Mn₂La (Fd-3m, No. 227), on the lattice of LaAl2 by r²SCAN => total magnetic moment per atom 2.23 μB per atom
SrB₆ (strontium hexaboride) (Pm-3m, No. 221) by r²SCAN => Hill shear modulus 119.5 GPa, modulus of elasticity (Hill average) 284.3 GPa, C11 434.1 GPa, C12 12.35 GPa, C44 80.08 GPa, Hill-averaged Poisson ratio 0.190
MoTiS₂Se₂ (P3m1, No. 156), -1.5% uniaxial strain along [11-20] by GFN1-xTB (tight binding) (remark: doubtful: it relaxed to a cell whose proportions differ from the given one's by over 8%) => energy difference ΔE with respect to the unstrained lattice 1.326 meV per atom, uniaxial tensile stress (negative in compression) -1.638 GPa
ZnHgCdTe₃ (P3m1, No. 156) by GGA-PBEsol (remark: without LO-TO splitting) => highest Γ-point phonon frequency 178 cm-1
gamma-titanium aluminide by LDA => D(E) averaged from about 0.2 eV below to about 0.2 eV above EF 0.922 states/eV per atom, mean Fermi speed 3.627 10⁵ m/s
InB₃NP₃ (Pm, No. 6), at 12 GPa by LDA => average volume per atom 11.2 Å³/atom
PbMgS2 (P3m1), at 8 GPa by r²SCAN => orientationally averaged effective hole mass (harmonic average) 0.531 mₑ
TiSeTe (P3m1, No. 156) by rev-vdW-DF2 => calculated density 5.787 g/cc, avg. NN distance rNN 2.622 Å, unit cell dimension a 3.631 Å, c-axis lattice parameter 6.396 Å, mean bond length between the Ti site and its 6 nearest neighbours 2.665 Å; vs expt.: TiSeTe (CdI2 type, P-3m1): density 5.79 g/cm³ (X-ray diffraction)
GaB₃NPAs₂ (Cm, No. 8) by LAK => electron effective mass m* 0.44 mₑ
AgNi₂S₄ (P2/m, No. 10), at 6 GPa by PET-OMAD-S (machine-learned potential) => average volume per atom 15.5 Å³/atom
Co₅Mn₄ (I4/mmm, No. 139), +3.6% uniaxial strain along [100] by r2SCAN+rVV10 => average volume per atom 12.1 Å³/atom
V₂SnSrO₈ (P-3m1, No. 164) by GGA-PBEsol => average volume per atom 15.3 Å³/atom
TiAlAgSe₄ (I-4, No. 82), on the lattice of AgAlSnSe4 by r²SCAN => orientationally averaged effective hole mass (harmonic average) 1.173 mₑ
U3O8 (Cmcm) by BEEF-vdW => total magnetic moment per atom 0.18 μB per atom
MoAs₂ (molybdenum diarsenide) (Cmc2₁, No. 36) by SCAN => D(E) averaged from about 0.2 eV below to about 0.2 eV above EF 0.164 states/eV per atom
VWMoMn (P4/nmm) by r²SCAN => calculated density 11.58 g/cc, avg. NN distance rNN 2.603 Å
In₅NSb₄ (R3m, No. 160) by LDA => average volume per atom 30.1 Å³/atom
AlB2-type chromium diboride (P6/mmm, No. 191), +1% biaxial strain in the (0001) plane by HSE => total magnetic moment per atom 0.78 μB per atom
Fe₂C (diiron carbide) (I4/mcm, No. 140) by PBEsol+SOC => total magnetic moment per atom 1.10 μB per atom; vs expt.: Fe2C (ε): saturation moment per atom 1.15 μB
Ti₃Si₅C₈ (P3m1, No. 156) by HSEsol => calculated band gap 1.71 eV
CdSnO3 (R-3c), +1% biaxial strain in the (0001) plane by DD-r2SCANH => calculated band gap 2.91 eV; vs expt.: unstrained CdSnO3 (perovskite): band gap 3.0 eV
CuV₂Ti (P4mm, No. 99), on the lattice of TiNb2Cu by PBEsol+SOC => D(E) averaged from about 0.2 eV below to about 0.2 eV above EF 1.444 states/eV per atom, mean Fermi speed 1.976 10⁵ m/s
Al₂Co₂Ir₂MnHf (P-4m2, No. 115) by WC => D(E) averaged from about 0.2 eV below to about 0.2 eV above EF 0.198 states/eV per atom, spin polarization P close to the Fermi level 92.76 %, maximum site-projected spin moment 3.037 μ_B
Ni₅CrTi₆ (Cmmm, No. 65) by MS1 => D(E) averaged from about 0.4 eV below to about 0.4 eV above EF 1.126 states/eV per atom